Simulation summary

formula & space group & case & functional & remark & result \\
\hline
ordered In$_{0.5}$Ga$_{0.5}$Se & P$\bar{6}$m2 & Pb substitutional on Ga (Pb$_{Ga}$) (next to 1 In and 3 Se), substitution level 1/12 & r2SCAN+D3(BJ) & doubtful & net spin moment of the cell 0.333 μB; largest spin moment on one atom 0.039 μB \\
InAl$_5$N$_3$P$_3$ & P3m1 & neutral N self-interstitial (N$_{i}$), 48 atoms per supercell, pure elements as reference & PBEsol & - & defect formation energy -1.65 eV \\
Nb$_2$Cr$_3$Si & P6$_3$/mmc & neutral Nb vacancy (V$_{Nb}$), 36 atoms/cell & r²SCAN & - & mean outward shift of the defect site's first shell of neighbours -0.016 Å; largest shift of a host atom 0.097 Å \\
Fe$_3$Ni$_5$ & R3m & (11$\bar{2}$0) surface, 3.7-Å-thick slab & PET-OMat-S (machine-learned potential) & - & surface energy 2.33 J/m2 \\
hexagonal titanium diboride & - & (10$\bar{1}$1) surface, 12.1-Å-thick slab & HSE12s & - & density of states within about 0.2 eV of the Fermi level 0.186 states/eV per atom \\
6H-BaFeO$_3$ & - & Cl substitutional on Fe (Cl$_{Fe}$) (site 2 of 2), substitution level 1/6 & PBEsol & - & density of states within about 0.4 eV of the Fermi level 0.374 states/eV per atom; spin polarisation near the Fermi level -45.68 %; net spin moment of the cell 14.73 μB; largest spin moment on one atom 2.963 μB \\
Y$_2$Zn$_5$Si & P2$_1$/m & - & HSE06 & - & density of states within about 0.4 eV of the Fermi level 0.290 states/eV per atom \\
Cd$_2$HgS$_2$Te & Imm2 & (100) surface, 12.9-Å-thick slab & TPSS & doubtful: it includes the strain energy of another functional's geometry & surface energy 0.19 J/m2 \\
Y$_2$CN$_2$O$_2$ & P6$_3$/mmc & neutral O self-interstitial (O$_{i}$), 42 atoms per supercell, pure elements as reference & MACE-MPA-0 (machine-learned potential) & - & defect formation energy 0.07 eV \\
NbSn2PtTe4Se4 & P2/m & - & r2SCAN+D3(BJ) & - & density of states within about 0.4 eV of the Fermi level 0.437 states/eV per atom \\
scandium monotelluride (ScTe) & P6$_3$/mmc & Nb substitutional on Sc (Nb$_{Sc}$), substitution level 1/16 & r²SCAN & - & density of states within about 0.4 eV of the Fermi level 0.680 states/eV per atom \\
Cs$_4$RuO$_4$ & I4/m & - & WC & not the ground state & largest spin moment on one atom 1.265 μB \\
Mg$_3$MnO$_4$ & I4/mmm & (100) surface, 6.4-Å-thick slab & r²SCAN & not the ground state & surface energy 0.95 J/m2 \\
NbPt$_2$ & Immm & Ga substitutional on Pt (Ga$_{Pt}$), substitution level 1/18 & HSE06 & - & substitution energy 0.33 eV \\
rubidium metavanadate (RbVO$_3$) & Pbcm & (010) surface, 11.3-Å-thick slab & mBEEF & - & ionization energy 6.63 eV \\
TiRuAl$_2$ & F$\bar{4}$3m & - & ωB97X & - & calculated band gap 4.74 eV \\